DFT results

1. Gd2OSeF2 (P63/m), anion: F: r2SCAN meta-GGA energy of hydrolysis to HF 0.77 eV per H₂O
2. Ag8 F28 Mn1 Sc3 Zn4 (Pm, monoclinic), anion: F: r2SCAN meta-GGA energy of hydrolysis to HF 0.18 eV per H₂O